DFT results

At the HSE06 level, a two-dimensional (2D) nanosheet of monoclinic titanium sulfide (TiS₃) [#11] (3-layer-thick film) (remark: doubtful: the run may have ended in a false, metastable or unconverged electronic or spin state) shows a valence band maximum below the vacuum level of 5.86 eV.

According to LDA, the (112̄0) surface plane of rhombohedral bismuth antimonide (BiSb) [#160] (film thickness 8.8 Å) has a valence band maximum below the vacuum level of 4.51 eV.